| compound | space group | system | method | remark | result |
|---|---|---|---|---|---|
| Ca2HfO6Ti | I4/m, no. 87 | [100] axis strained uniaxially by +2.4% | vdW-DF2 | - | volume per atom 13 A^3/atom |
| BaCaHg2Bi4 | Imma | - | PET-OMAD-S (machine-learned potential) | - | volume per atom 30 A^3/atom |
| wolframite-type InNbO4 | - | +1% equibiaxial strain in (001) | MGGAC | doubtful | effective mass of electrons 1.89 mₑ |
| Ge3W5 | I4/mcm, no. 140 | -3% equibiaxial strain in (001) | DFT-PBEsol | - | mean density of states in a window of roughly ±0.4 eV centred on EF 0.641 states/eV per atom; E_strained − E_unstrained 40.64 meV atom⁻¹; avg. in-plane stress (+ = tension) -14.70 GPa |